r2SCAN meta-GGA predicts that the AlF3 (110) surface (Pm-3m, #221) (half a layer of F termination above AlF) has an occupied surface-state energy referenced to the valence band top of 2.09 eV and a mean of the two principal surface stresses (tension positive) of -1.0 N/m.
r2SCAN meta-GGA predicts that the MgCd2O3 (100) surface (Cmc21, #36) (Cd termination above O) has an occupied surface-state energy referenced to the valence band top of 0.12 eV and a mean of the two principal surface stresses (tension positive) of 0.0 N/m.
r2SCAN+U predicts that the Sr2Mn2O5 (110) surface (Pbam, #55) (MnO termination above Sr) has an occupied surface-state energy referenced to the valence band top of 0.40 eV, a depth of empty surface states below the conduction band minimum of 0.91 eV and a mean of the two principal surface stresses (tension positive) of 1.3 N/m.
r2SCAN meta-GGA predicts that the CaBi2O6 (10-11) surface (P-31m, #162) (O termination above O and Bi) has an occupied surface-state energy referenced to the valence band top of 0.47 eV and a mean of the two principal surface stresses (tension positive) of 0.9 N/m.